Simulation summary

We ran DFT-r2SCAN on a Si dangling bond (backed by two Si and one Ge, a model of the Pb1 centre) near the interface of SiO₂ on biaxially strained Si₀.₅Ge₀.₅(001) (in-plane lattice constant of Si) (1.0 Å into the Si0.5Ge0.5 from interface 1, total charge -1, reaction: Si-H → H in one of that atom's back bonds) (remark: one path at one site in one model; the bonds that change differ from those named; the same calculation in HSE06 missed its lab check) and found that its energy of the final state relative to the neutral passivated site alone and an electron at the conduction edge of Si0.5Ge0.5 is 2.08 eV.